| Formula | System | Theory | Remark | Result |
|---|---|---|---|---|
| NH2 adsorbed on Ru(0001) precovered with 2.9 CH2CHCH2 per nm² | 1.02 nm² cell | optB88-vdW//rev-vdW-DF2 | the same calculation in rev-vdW-DF2 missed its lab check on clean surfaces | E$_{form}$ using NH$_3$ gas and H$_2$ gas as references -0.58 eV; ΔΔE_ads vs. clean surface (positive = weaker binding) 0.15 eV |
| CH2 adsorbed on Si-terminated NbSi2(10-12) precovered with 11.7 Si per nm² | 1.53 nm² cell | rev-vdW-DF2 | this method missed its lab check on clean surfaces; the layer has a lower arrangement that the search missed | E$_{form}$ using CH$_4$ gas and H$_2$ gas as references 0.08 eV; ΔΔE_ads vs. clean surface (positive = weaker binding) -0.36 eV |